Computed values

Hf2N2S [P-3m1] was studied in HSE, where its total magnetic moment per atom equals 0.00 Bohr magnetons per atom. Li8O3 [I4/mmm] was studied in r²SCAN, where its total magnetic moment per atom equals 0.00 Bohr magnetons per atom. NbNi5Ga4 [P63/mmc] was studied in r²SCAN, where its total magnetic moment per atom equals 0.00 Bohr magnetons per atom. Within r²SCAN, Zr3C2N [P-3m1] is found to have a total magnetic moment per atom of 0.00 Bohr magnetons per atom.